DFT-r2SCAN gives a tetragonal Cu7Ag3(101) slab (P4/mmm) (8.4 Å thick) a mean NN distance of 2.522 angstrom, a z_max − z_min of the slab's atomic positions of 7.854 angstrom and a separation of the closest pair of atoms of 2.385 angstrom. DFT-r2SCAN gives a tetragonal CoCuLuP2(100) slab (I-4m2) (5.6 Å thick) a mean NN distance of 2.343 angstrom, a z_max − z_min of the slab's atomic positions of 4.137 angstrom and a separation of the closest pair of atoms of 2.171 angstrom. DFT-PBEsol predicts that a pyrite palladium diselenide(010) slab (15.0 Å thick) has a mean NN distance of 2.466 angstrom, a z_max − z_min of the slab's atomic positions of 13.98 angstrom and a separation of the closest pair of atoms of 2.402 angstrom. DFT-PBEsol predicts that a thin film exposing the (010) face of Cu2Mg2Ca (around 9 Å in thickness, indices relative to the ordered structure's axes, outermost Mg exchanged for Cd) has a mean NN distance of 2.662 angstrom, a vertical height h between the lowest and highest atoms of 6.496 angstrom and a nearest-neighbor distance between a substituted site and the rest of the film of 2.654 angstrom. DFT-r2SCAN predicts that a rhombohedral SnCuAu4Mg2(10-10) slab (R-3m) (5.3 Å thick) has a mean NN distance of 2.685 angstrom, a z_max − z_min of the slab's atomic positions of 5.185 angstrom and a separation of the closest pair of atoms of 2.567 angstrom. DFT-PBEsol gives a thin film exposing the (001) face of In2PdSr2 (around 11 Å in thickness, indices relative to the ordered structure's axes, outermost In exchanged for Ga) a mean NN distance of 2.811 angstrom, a vertical height h between the lowest and highest atoms of 8.182 angstrom and a nearest-neighbor distance between a substituted site and the rest of the film of 2.469 angstrom. DFT-r2SCAN predicts that a tetragonal Al2Pd5Y(100) slab (I4/mmm) (4.1 Å thick) has a mean NN distance of 2.580 angstrom, a z_max − z_min of the slab's atomic positions of 2.268 angstrom and a separation of the closest pair of atoms of 2.521 angstrom. DFT-r2SCAN gives an orthorhombic AlAu2Ca(100) slab (Pnma) (3.7 Å thick) a mean NN distance of 2.678 angstrom, a z_max − z_min of the slab's atomic positions of 2.236 angstrom and a separation of the closest pair of atoms of 2.568 angstrom. DFT-PBEsol gives a thin film exposing the (001) face of Al2Ni2Co (around 7 Å in thickness, indices relative to the ordered structure's axes, outermost Ni exchanged for Ag) a mean NN distance of 2.567 angstrom, a vertical height h between the lowest and highest atoms of 6.693 angstrom and a nearest-neighbor distance between a substituted site and the rest of the film of 2.748 angstrom. DFT-PBEsol gives a L21 Co2CrGe(110) slab (8.0 Å thick) a mean NN distance of 2.367 angstrom, a z_max − z_min of the slab's atomic positions of 6.168 angstrom and a separation of the closest pair of atoms of 2.273 angstrom. DFT-r2SCAN predicts that the (0001) surface of Au2Sn3 (P63/mmc) (6.6 Å film) has a mean NN distance of 2.826 angstrom, a z_max − z_min of the slab's atomic positions of 4.557 angstrom and a separation of the closest pair of atoms of 2.768 angstrom. DFT-r2SCAN predicts that a monoclinic Pd8Si2S(110) slab (C2/m) (7.6 Å thick) (remark: doubtful: the cells may differ in a second way, such as a distortion that only some of them made, so their differences needn't come from the stated change) has a mean NN distance of 2.364 angstrom, a z_max − z_min of the slab's atomic positions of 6.326 angstrom and a separation of the closest pair of atoms of 2.306 angstrom. DFT-HSE06 predicts that an orthorhombic HgCd2S2Se(100) slab (Cmc21) (12.6 Å thick) has a mean NN distance of 2.518 angstrom, a z_max − z_min of the slab's atomic positions of 10.91 angstrom and a separation of the closest pair of atoms of 2.454 angstrom. DFT-PBEsol predicts that a monoclinic Al5Ni2(001) slab (C2/c) (6.6 Å thick) has a mean NN distance of 2.389 angstrom, a z_max − z_min of the slab's atomic positions of 4.910 angstrom and a separation of the closest pair of atoms of 2.292 angstrom. DFT-r2SCAN gives a hexagonal Al3CrLa2(10-10) slab (P63/mmc) (14.8 Å thick) a mean NN distance of 2.959 angstrom, a z_max − z_min of the slab's atomic positions of 13.62 angstrom and a separation of the closest pair of atoms of 2.755 angstrom. DFT-r2SCAN gives a tetragonal Al5CoMn4(110) slab (P4/mmm) (5.8 Å thick) a mean NN distance of 2.568 angstrom, a z_max − z_min of the slab's atomic positions of 4.076 angstrom and a separation of the closest pair of atoms of 2.388 angstrom.